Simulation summary

Task: estimate the r2SCAN result for ScZrNi<sub>2</sub>Al<sub>4</sub> intermetallic (Amm2).
Answer: states at the Fermi level 0.24 per eV per atom

Task: estimate the r2SCAN result for stannite Cu<sub>2</sub>HgSnSe<sub>4</sub> (I-42m).
Answer: states at the Fermi level 0.008 per eV per atom

Q: What does r2SCAN give for the magnesium silver antimonide MgAg<sub>6</sub>Sb (P4/mmm)?
A: The states at the Fermi level is 0.32 per eV per atom.

Task: estimate the r2SCAN result for YIr<sub>2</sub>In<sub>5</sub> intermetallic (Immm).
Answer: states at the Fermi level 0.36 per eV per atom

Task: estimate the r2SCAN result for Sr2Ag3In4Ga (P-4m2).
Answer: states at the Fermi level 0.42 per eV per atom

Q: What does r2SCAN give for YCuZn<sub>11</sub> intermetallic (C2/m)?
A: The states at the Fermi level is 0.23 per eV per atom.

Task: estimate the r2SCAN result for Mg<sub>8</sub>Ni<sub>2</sub>Pd intermetallic (C2/m).
Answer: states at the Fermi level 0.39 per eV per atom

Task: estimate the r2SCAN result for Pd3Pt2Zn2 (C2/m).
Answer: states at the Fermi level 0.54 per eV per atom

Q: What does r2SCAN give for the cerium rhodium silicide Ce<sub>3</sub>Rh<sub>3</sub>Si<sub>2</sub> (Pnma)?
A: The states at the Fermi level is 1.07 per eV per atom.

Task: estimate the r2SCAN result for La<sub>14</sub>Ru<sub>3</sub>Pt<sub>6</sub> intermetallic (P3m1).
Answer: states at the Fermi level 0.89 per eV per atom

Q: What does r2SCAN give for the palladium gold selenide Pd<sub>8</sub>AuSe<sub>2</sub> (Cm)?
A: The states at the Fermi level is 0.61 per eV per atom.

Task: estimate the r2SCAN result for the platinum aluminum silicide PtAl<sub>6</sub>Si<sub>2</sub> (P-62m).
Answer: states at the Fermi level 0.23 per eV per atom

Task: estimate the r2SCAN result for Co2FeGa (Fm-3m).
Answer: states at the Fermi level 0.34 per eV per atom

Q: What does r2SCAN give for K2Pd2US4 (C2/m)?
A: The states at the Fermi level is 0.19 per eV per atom.

Task: estimate the r2SCAN+rVV10 result for Ba2AlBi2 (Ibam).
Answer: states at the Fermi level 0.52 per eV per atom

Q: What does r2SCAN give for Y5AgZn2 (I4/mcm)?
A: The states at the Fermi level is 0.95 per eV per atom.

Task: estimate the r2SCAN result for Sc<sub>4</sub>Mg<sub>3</sub>Fe intermetallic (P4/mmm).
Answer: states at the Fermi level 0.76 per eV per atom

Task: estimate the r2SCAN result for TiCoPt<sub>2</sub> intermetallic (I4/mmm).
Answer: states at the Fermi level 0.44 per eV per atom

Task: estimate the r2SCAN result for Y4TeSe2S (P2/m).
Answer: states at the Fermi level 0.34 per eV per atom

Q: What does r2SCAN give for the strontium rhodium germanide SrRhGe<sub>3</sub> (I4mm)?
A: The states at the Fermi level is 0.33 per eV per atom.

Q: What does r2SCAN give for HfFe<sub>4</sub>Ag intermetallic (F-43m)?
A: The states at the Fermi level is 0.32 per eV per atom.

Q: What does r2SCAN give for Ni5Rh6Pt (Cmmm)?
A: The states at the Fermi level is 1.12 per eV per atom.

Task: estimate the r2SCAN result for the strontium gold zinc phosphide Sr<sub>3</sub>Au<sub>2</sub>Zn<sub>2</sub>P<sub>4</sub> (P-3m1).
Answer: states at the Fermi level 0.053 per eV per atom

Q: What does r2SCAN give for the magnesium zirconium selenide MgZr<sub>2</sub>Se<sub>4</sub> (P2/m)?
A: The states at the Fermi level is 0.41 per eV per atom.